First-principles data

With DFT-r2SCAN, we obtain for tetragonal Fe2Ni5Si (space group P4/mmm) a net magnetic moment of 1.00 μB per atom.

With DFT-PBE, we obtain for WNiBe (space group Pnma) a formation energy of -0.20 eV per atom.

Calculations on triclinic K2SbAs3Te2 (space group P-1) with DFT-HSE06 yield a calculated least direct gap of 1.41 eV and a calculated band gap with spin-orbit coupling of 1.26 eV.

Calculations on monoclinic Rb2Al2H3 (space group C2/m) (start: r²SCAN) with GW (G0W0@r²SCAN) yield a calculated band gap of 1.34 eV.